Formula & System & Theory & Remark & Result \\
\hline
Zr(NMe2)4 adsorbed on bare monoclinic HfO2(001) & coverage 0.95 per nm², intact & rev-vdW-DF2//r2SCAN+rVV10 & not checked against measurements; partly dissociated, with a bond stretched by over 18%; the clean slab may have lower forms & adsorption energy, defined as E(adsorbate/surface) − E(surface) − E(free adsorbate) -4.43 eV \\
adsorbed SiH3Cl on the Si-terminated tetragonal-phase WSi2(112) slab with a preadsorbed CO coverage of 9.6 nm⁻² & simulation cell of 1.24 nm² in the surface plane & optB88-vdW//rev-vdW-DF2 & the same calculation in rev-vdW-DF2 missed its lab check on clean surfaces; the surface itself rearranges; the layer rearranges into a lower form than its reference; an adsorbed state may be short-lived; the layer has a lower arrangement that the search missed; the search may have missed a lower arrangement of the layer; may include a further rebuilding of the surface; the layer is metastable & energy of adsorption (negative = exothermic) -0.46 eV; coverage-induced change in adsorption energy from the clean surface (positive if weaker) -0.07 eV \\
HCHO adsorbed on Ru(0001) with a precoverage of 9.8 CO nm⁻² & simulation cell of 1.02 nm² in the surface plane & RPBE//rev-vdW-DF2 & the same calculation in rev-vdW-DF2 missed its lab check on clean surfaces & energy of adsorption (negative = exothermic) -0.10 eV; coverage-induced change in adsorption energy from the clean surface (positive if weaker) 0.48 eV \\
RuCp2 adsorbed on α-cristobalite SiO2(101) with 4.9 OCH3 per nm² & non-dissociative adsorption, θ = 0.61 nm⁻² & rev-vdW-DF2//r2SCAN+rVV10 & not checked against measurements; distant slab atoms move, so it may depend on the cell's size & adsorption energy, defined as E(adsorbate/surface) − E(surface) − E(free adsorbate) -0.45 eV \\
atomic Cl adsorbed on Al/Ni-terminated NiAl(110) precovered with 7.5 Cl per nm² & simulation cell of 0.94 nm² in the surface plane & rev-vdW-DF2 & this method missed its lab check on clean surfaces & energy of adsorption (negative = exothermic) -3.62 eV; coverage-induced change in adsorption energy from the clean surface (positive if weaker) -0.30 eV \\
CO on pristine rutile-type GeO2(110) & non-dissociative adsorption, θ = 0.93 nm⁻² & ωB97M-V//r2SCAN+rVV10 & depends on the slab's thickness & adsorption energy, defined as E(adsorbate/surface) − E(surface) − E(free adsorbate) -0.55 eV \\
CF2 on fluorine-treated hexagonal La2O3(0001), F density 15.0 nm⁻² & non-dissociative adsorption, θ = 0.83 nm⁻² & RPBE-D3//r2SCAN+rVV10 & not checked against measurements; one of several forms of this termination; the surface is metastable, as it has a lower form & adsorption energy, defined as E(adsorbate/surface) − E(surface) − E(free adsorbate) -0.32 eV \\
pyridine adsorbed on bare zinc-blende ZnS(110) & non-dissociative adsorption, θ = 0.82 nm⁻² & ωB97M-V//r2SCAN+rVV10 & the same calculation in r2SCAN+rVV10 missed its lab check & adsorption energy, defined as E(adsorbate/surface) − E(surface) − E(free adsorbate) -1.32 eV \\
HI adsorbed on Co/Si-terminated CoSi(100) precovered with 6.0 I per nm² & 1.17 nm² cell & optB88-vdW//rev-vdW-DF2 & the same calculation in rev-vdW-DF2 missed its lab check on clean surfaces & energy of adsorption (negative = exothermic) -0.35 eV \\
atomic Cl on IrSi(011), Si termination, axis convention b < a < c, precovered by 19.1 Ir per nm² & simulation cell of 1.57 nm² in the surface plane & RPBE//rev-vdW-DF2 & the same calculation in rev-vdW-DF2 missed its lab check on clean surfaces & energy of adsorption (negative = exothermic) -2.84 eV; coverage-induced change in adsorption energy from the clean surface (positive if weaker) 0.46 eV \\
MoO2(acac)2 adsorbed on Mo(110) precovered with 5.7 CH3 per nm² & 1.75 nm² cell, acac: acetylacetonate & RPBE//rev-vdW-DF2 & the same calculation in rev-vdW-DF2 missed its lab check on clean surfaces & energy of adsorption (negative = exothermic) -0.15 eV \\
EtOH adsorbed on Si(111), with one OH on each top Si atom & non-dissociative adsorption, θ = 0.87 nm⁻² & r2SCAN+rVV10 & not checked against measurements; an idealized termination & adsorption energy, defined as E(adsorbate/surface) − E(surface) − E(free adsorbate) -0.86 eV \\
ZnEt2 adsorbed on hydroxylated rutile SnO2(110), with 4.7 terminal OH and 4.7 bridging OH per nm² & non-dissociative adsorption, θ = 0.78 nm⁻² & rev-vdW-DF2//r2SCAN+rVV10 & not checked against measurements; the gap nearly closes, so it's sensitive to the cell and method; depends on the slab's thickness; at best metastable, as a reacted form is lower in r2SCAN+rVV10 & adsorption energy, defined as E(adsorbate/surface) − E(surface) − E(free adsorbate) -0.50 eV \\
adsorbed O2 on the Al/Cu-terminated (001) facet of the η2 phase of CuAl (lattice parameters a > c > b) & - & rev-vdW-DF2 & this method missed its lab check; some starts fell apart, so it may be short-lived & energy of adsorption (negative = exothermic) -3.46 eV; formation energy relative to H2O(g) and H2(g) 1.39 eV \\
iPrOH adsorbed on bare Si0.5Ge0.5(100), with buckled dimers (p(2×2)) & coverage 0.82 per nm², intact & r2SCAN+rVV10 & this method missed its lab check; one random arrangement of the alloy & adsorption energy, defined as E(adsorbate/surface) − E(surface) − E(free adsorbate) -1.37 eV \\
Al(C2H5)3 adsorbed on the Al/Cu-terminated (101) surface of θ-CuAl2 & - & r2SCAN+rVV10//rev-vdW-DF2 & the same calculation in rev-vdW-DF2 missed its lab check; some starts fell apart, so it may be short-lived & energy of adsorption (negative = exothermic) -1.39 eV; reaction energy of formation from solid aluminum, gaseous CH4 and gaseous H2 3.49 eV \\
Ru(EtCp)2 adsorbed on bare Rh(111) & coverage 1.01 per nm², intact & rev-vdW-DF2 & the same calculation in r2SCAN+rVV10 missed its lab check; partly dissociated, with a bond stretched by over 18% & adsorption energy, defined as E(adsorbate/surface) − E(surface) − E(free adsorbate) -2.37 eV \\
AlMe2(OiPr) adsorbed on amorphous Al2O3 with 7.2 F per nm² & coverage 0.90 per nm², intact & rev-vdW-DF2//r2SCAN+rVV10 & not checked against measurements; one small patch, and a learned potential made the glass; counts from the monomer, though the vapour can be largely dimers; the surface is metastable, as it has a lower form; a bond of the surface opens & adsorption energy, defined as E(adsorbate/surface) − E(surface) − E(free adsorbate) -2.54 eV \\
Si(OEt)4 adsorbed on hydroxylated wurtzite ZnO(0001), with 5.6 bridging OH per nm² & non-dissociative adsorption, θ = 0.92 nm⁻² & ωB97M-V//r2SCAN+rVV10 & not checked against measurements; the slab has an unscreened polarization field; a bond of the surface opens & adsorption energy, defined as E(adsorbate/surface) − E(surface) − E(free adsorbate) -2.13 eV \\
GaEt3 adsorbed on Ge(100)-(2×1), with one Cl on each dimer atom & coverage 0.78 per nm², intact & HSE06-D3//r2SCAN+rVV10 & not checked against measurements; at best metastable, as a reacted form is lower in r2SCAN+rVV10 & adsorption energy, defined as E(adsorbate/surface) − E(surface) − E(free adsorbate) -0.58 eV \\
Ni(EtCp)2 adsorbed on Ni/Si-terminated NiSi(111) precovered with 2.6 N(CH3)2 per nm² & 1.54 nm² cell & optB88-vdW//rev-vdW-DF2 & the same calculation in rev-vdW-DF2 missed its lab check on clean surfaces & energy of adsorption (negative = exothermic) -1.81 eV; coverage-induced change in adsorption energy from the clean surface (positive if weaker) 0.41 eV \\
SiMe4 adsorbed on fluorinated rutile TiO2(110), with 5.2 terminal F and 5.2 bridging F per nm² & non-dissociative adsorption, θ = 0.87 nm⁻² & RPBE-D3//r2SCAN+rVV10 & not checked against measurements; depends on the slab's thickness; the surface is metastable, as it has a lower form & adsorption energy, defined as E(adsorbate/surface) − E(surface) − E(free adsorbate) -0.38 eV \\
atomic N adsorbed on fluorinated bixbyite Y2O3(111), with 9.3 F per nm² & areal density of adsorbates: 0.52 nm⁻² & rev-vdW-DF2//r2SCAN+rVV10 & not checked against measurements; one of several forms of this termination; a bond of the surface opens & adsorption energy, defined as E(adsorbate/surface) − E(surface) − E(free adsorbate) -1.90 eV; ΔE_ads relative to ½ N2(g) 3.25 eV \\
OH adsorbate on a GaAs(100)-(2×2) slab ending in As dimers that each hold one H atom & non-dissociative adsorption, θ = 0.78 nm⁻² & HSE06-D3//r2SCAN+rVV10 & not checked against measurements; at best metastable, as a reacted form is lower in r2SCAN+rVV10; a bond of the surface opens & adsorption energy, defined as E(adsorbate/surface) − E(surface) − E(free adsorbate) -2.07 eV \\